Simulation summary

Crystal  Symmetry  Case  lab value  Functional  Remark  Result
zincblende BP  -  at a pressure of 3 GPa  BP (zincblende, F-43m) at ambient pressure: band gap = 2.1 eV (300 K)  GW (G0W0@PBE)  -  calculated band gap 1.94 eV
GeHfNi  F-43m, No. 216  -3.6% biaxial (001) strain at constant perpendicular cell length  -  PET-OMat-S (machine-learned potential)  -  total energy per atom referenced to zero strain 50.91 meV/atom; average of the two in-plane principal stresses (tension taken as positive) -14.82 GPa
GaIn2  Fm-3m, No. 225  -  -  DFT-PBE  doubtful  mean magnitude of the group velocity on the Fermi surface 10.62 10⁵ m/s
CdLiN  F-43m, No. 216  in the unit cell of LiZnN  -  DFT-PBEsol  -  mean distance to the closest neighbouring atom 2.104 angstrom; mean bond length between the Cd site and its 4 nearest neighbours 2.104 angstrom